| Formula | Space group | System | Functional | Remark | Result |
|---|---|---|---|---|---|
| amorphous SiO2 with surface densities of 2.1 OSi(CH3)3 and 2.1 OH per nm² | - | C atom (in C5H8O2; bonded to 2 C and O) of reacted acetylacetone (enol) (turned into C6H11O2 (with CH3 from the slab, on Si)), surface coverage 0.69 nm⁻² | r²SCAN+rVV10 | one small patch, and a learned potential made the glass; the surface is metastable, as it has a lower form; other products may be lower | d_min(C–C) 1.34 Å; longest C–C bond 1.49 Å; internuclear distance of the carbon-oxygen bond 1.36 Å; z − z(top heavy atom of the adsorbate-free surface) 2.0 Å |
| AlH(CH3)* → Al(CH3)* + H* step on a θ-CuAl2(101) slab with mixed Al/Cu termination | - | - | harmonic transition-state theory on RPBE//rev-vdW-DF2 | - | log10 of the forward rate coefficient in s⁻¹ at 200 °C 10.7; log10 of the forward rate coefficient in s⁻¹ at 300 °C 11.1; log10 of the forward rate coefficient in s⁻¹ at 400 °C 11.5; common logarithm of the rate constant of the back reaction in s⁻¹ per site, at 300 °C and unit coverages 9.0 |
| H/Ge(111) (1 ML, on-top sites) | - | ordered monolayer of the alkyne C12H5F17 (Ge-H* + R-C≡CH → Ge-CH=CHR*, R = 1H,1H,2H,2H-perfluorodecyl), 2.89 molecules/nm², 2 per cell | BEEF-vdW on rev-vdW-DF2 geometries | this kind of calculation missed its lab check; such changes were mostly too negative | WF shift vs. uncoated substrate (flat-band vacuum-level step) 0.93 eV |
| ZrSiO4 | I41/amd | F on O's site next to F on O's site, charge +1, spin 1/2, about C2 symmetry, nucleus: O with 1 Si at 1.64 Å and 2 Zr at 2.14 to 2.33 Å, 2.33 Å from the atom with the most spin, mean of 2 alike | DD-PBE0 on HSE06 geometries | this charge is never the stable one | isotropic part of the ¹⁷O hyperfine tensor 0.84 MHz; ¹⁷O anisotropic hfi parameter (A∥ − a)/2 -1.03 MHz; ¹⁷O quadrupole coupling constant -3.12 MHz; Voronoi spin population of the atom 0.014 electrons |